Computed values

Formula  Case  Method  Remark  Hafnium 4f7/2 core-electron binding energy shift (ΔCEBE) from the same level in the substrate [eV]
hydroxylated monoclinic HfO2(-111), with 2.3 terminal OH and 2.3 bridging OH per nm²  surface Hf atom (bonded to 7 O; 1.8 Å below the adsorbate-free surface's top heavy atom) beside intact adsorbed AlMeCl2, coverage 0.76 per nm²  PBEsol ΔSCF on r²SCAN+rVV10 geometries  its lab check passed, but had no case like this; a bond of the surface opens; less sure for a transition metal in a compound  0.13